First-principles data

HfGeO4 (P-421m), (100) surface, 4.6 Å film by WC -> calculated band gap 2.9 eV
orthorhombic NiSi (nickel monosilicide) (No. 59), point defect Pd(Ni), site fraction 1/16 by r²SCAN+rVV10 (remark: doubtful: it includes the strain energy of another functional's geometry) -> substitution energy 0.3 eV
tetragonal BaRh2Ge2 (No. 139) by PBEsol+DMFT -> largest lasting moment of a d shell in the paramagnet 0.019 μB, largest instantaneous moment of a d shell 1.169 μB
tetragonal Fe3Co2Pd(110) (No. 123), slab thickness = 7.7 Å by SevenNet-0 (machine-learned potential) -> surface energy 1.8 J/m2
Sc4As3Se (Pm-3m), neutral Se interstitial, 32-atom cell by DFT-r2SCAN -> largest shift of a host atom 0.389 Å
La2WO6 (Pmn21), (010) surface, 8.8 Å film by DFT-HSE06 -> electron affinity 2.7 eV
trigonal CoAs2O6(11-20) (No. 162), slab thickness = 7.2 Å by DFT-PBEsol (remark: not the ground state) -> surface energy 1.2 J/m2
YPt2Sn (P63/mmc), (10-10) surface, 3.9 Å film by DFT-HSE06 -> calculated band gap 0.0 eV